Calculations on diffusion of ruthenium in bulk molybdenum with RPBE (remark: the same calculation in r2SCAN missed its lab check) yield an energy penalty for substitutional occupancy by Ru relative to its most stable state there of 0.00 eV and an excess energy of the Ru_Mo–V_Mo defect complex over the most favorable Ru state there of 2.41 eV.